According to MACE-MPA-0 (machine-learned potential), a gallium-on-indium substitution (site 1 of 3) in In6AlSb7 (I-4m2) (substitution level 1/12) has a substitution energy E_sub of -0.09 eV.
According to DFT-r2SCAN, a lead-on-manganese substitution in Heusler MnFe2Si (substitution level 1/8) (remark: doubtful) has a substitution energy E_sub of 3.71 eV.
According to DFT-PBEsol, a chlorine-on-iodine substitution in ThPbI6 (P-31c) (substitution level 1/24) has a substitution energy E_sub of -0.79 eV.
According to rev-vdW-DF2, a carbon-on-boron substitution in SrIr2B2 (Fddd) (substitution level 1/12) (remark: doubtful: it includes the strain energy of another functional's geometry) has a substitution energy E_sub of 1.56 eV.
According to DFT-HSE06, a phosphorus-on-oxygen substitution (next to 2 Al and 2 Mg) in CaTi2O4-type magnesium aluminate (substitution level 1/40) has a substitution energy E_sub of 9.75 eV.
At the DFT-HSE06 level, a tantalum-on-copper substitution in auricupride (AuCu3) (substitution level 1/24) shows a substitution energy E_sub of 1.36 eV.
According to DFT-PBEsol, Al substituting for Ge (site 1 of 2) in Ni2Ge (P-62m) (1 in 9) has a substitution energy E_sub of -0.18 eV.
According to DFT-r2SCAN, a boron-on-silicon substitution in eulytine (bismuth orthosilicate) (substitution level 1/6) has a substitution energy E_sub of 4.21 eV.
According to DFT-r2SCAN, Ga substituting for Hg (site 3 of 4) in Hg4Zn3Se2Te5 (Cm) (1 in 12) has a substitution energy E_sub of -0.20 eV.
According to DFT-PBEsol, a titanium-on-germanium substitution in thortveitite-type scandium pyrogermanate (substitution level 1/6) has a substitution energy E_sub of -4.19 eV.
At the DFT-r2SCAN level, V substituting for Cr (next to 4 Cr and 4 Ti) in TiCr2Mn (F-43m) (1 in 16) shows a substitution energy E_sub of -0.18 eV.
According to MS1, a technetium-on-rhenium substitution in K4Re2OCl10 (Fmmm) (substitution level 1/4) (remark: not the ground state; doubtful: it includes the strain energy of another functional's geometry) has a substitution energy E_sub of -1.54 eV.
According to DFT-PBEsol, a manganese-on-palladium substitution in B2 PdIn (substitution level 1/16) has a substitution energy E_sub of 1.71 eV.
At the DFT-PBEsol level, a silver-on-copper substitution in LaCu3O4 (Pm-3n) (substitution level 1/12) shows a substitution energy E_sub of 0.52 eV.
According to DFT-r2SCAN, Sn substituting for Al (site 3 of 4) in Ca3YAl8 (P3m1) (1 in 24) has a substitution energy E_sub of -0.07 eV.
According to DFT-HSE06, Al substituting for Ge in TiGeN2O (Cc) (1 in 6) has a substitution energy E_sub of -0.82 eV.
At the DFT-r2SCAN level, Li substituting for Ag (next to 8 Ag and 4 Ga) in Ag6GaAl (P4/mmm) (1 in 24) shows a substitution energy E_sub of -0.66 eV.
At the DFT-PBEsol level, a thallium-on-gallium substitution in LaPdGaAl (R3m) (substitution level 1/8) shows a substitution energy E_sub of 0.91 eV.
At the r2SCAN+D4 level, Br substituting for Cl in CdC4N2H4Cl2 (C2/m) (1 in 4) (remark: doubtful: it includes the strain energy of another functional's geometry) shows a substitution energy E_sub of 0.29 eV.
According to PET-MAD-S 1.6 (machine-learned potential), a phosphorus-on-polonium substitution in Pb2Bi2S3Po2 (P-3m1) (substitution level 1/8) (remark: doubtful: it includes the strain energy of another functional's geometry) has a substitution energy E_sub of 0.79 eV.
At the DFT-PBEsol level, a rubidium-on-cesium substitution in Cs2PdI2Cl4 (I4/mmm) (substitution level 1/8) shows a substitution energy E_sub of 0.23 eV.
According to PET-OMat-S (machine-learned potential), a lead-on-indium substitution (site 3 of 3) in In6AlP7 (C2) (substitution level 1/12) has a substitution energy E_sub of 1.28 eV.
According to DFT (LDA), an indium-on-cadmium substitution (site 1 of 3) in MgCd3Hg2Te6 (P3m1) (substitution level 1/9) (remark: doubtful: it includes the strain energy of another functional's geometry) has a substitution energy E_sub of 0.63 eV.
At the OFR2 level, a chlorine-on-boron substitution in La3Pt9ZnB2 (P-3m1) (substitution level 1/4) (remark: doubtful: it includes the strain energy of another functional's geometry) shows a substitution energy E_sub of 0.98 eV.